Calculated properties

When AlGeS (R-3m, No. 166) is calculated with r²SCAN+rVV10 shifted to the HSE06 gap, the n<sub>o</sub>(589 nm) is 3.05 and the c-axis refractive index at 589 nm is 3.07. When MgHfV<sub>2</sub>O<sub>6</sub> (P1, No. 1) is calculated with r²SCAN+U shifted to the HSE06 gap, the index of refraction at 589 nm for light polarized 25° from the c-axis is 2.13, the index of refraction at 589 nm along a principal axis tilted 62° from b is 2.16 and the index of refraction at 589 nm along a principal axis tilted 26° from a is 2.21. When NaCa<sub>2</sub>YBr<sub>8</sub> (P2/m, No. 10) is calculated with r²SCAN+rVV10 shifted to the HSE06 gap, the index of refraction at 589 nm for light polarized 35° from the c-axis is 1.82, the index of refraction at 589 nm along a principal axis tilted 35° from a is 1.83 and the RI at 589 nm (along b) is 1.84. When vanadocene (C<sub>10</sub>H<sub>10</sub>V) is calculated with r²SCAN+rVV10 shifted to the HSE06 gap, the index of refraction at 589 nm along a principal axis tilted 4° from a is 1.80, the RI at 589 nm (along b) is 1.81 and the principal refractive index at 589 nm (axis nearly normal to the ab plane) is 1.81.